DFT (PBE) run on lithium magnesium nitride (space group Pnma, orthorhombic), (001)-oriented surface, t_film = 10.0 Å (remark: doubtful: it includes the strain energy of another functional's geometry) finished: surface energy = 1.74 J/m2
PET-OMAD-S (machine-learned potential) run on WNbGe2Si2 (space group Cm, monoclinic), (010)-oriented surface, t_film = 9.8 Å finished: surface energy = 2.32 J/m2
PET-OMAD-S (machine-learned potential) run on ordered Ta0.25Nb0.75 (space group Fm-3m, cubic), (110)-oriented surface, t_film = 9.4 Å finished: surface energy = 2.21 J/m2
DFT (PBE) run on B33 NiZr, (001)-oriented surface, t_film = 6.1 Å finished: surface energy = 1.89 J/m2
PET-MAD-S 1.6 (machine-learned potential) run on WTa (space group Cmmm, orthorhombic), (010)-oriented surface, t_film = 6.9 Å finished: surface energy = 2.95 J/m2
PET-OMAD-S (machine-learned potential) run on body-centered cubic molybdenum, (111)-oriented surface, t_film = 10.0 Å finished: surface energy = 3.22 J/m2; vs measured: Mo (bcc, Im-3m): mean surface energy = 2.2 J/m²
PET-MAD-S 1.6 (machine-learned potential) run on ordered PbTe0.5S0.5 (space group R-3m, rhombohedral), (11-20)-oriented surface, t_film = 8.9 Å finished: surface energy = 0.25 J/m2
PW91 run on Pd5PtSi3 (space group Amm2, orthorhombic), (010)-oriented surface, t_film = 22.4 Å (remark: doubtful: it includes the strain energy of another functional's geometry) finished: surface energy = 1.48 J/m2